DFT results

DFT (r2SCAN) gives Be₈Ge₇P₁₆Pb (No. 81) a bulk modulus of 88 GPa.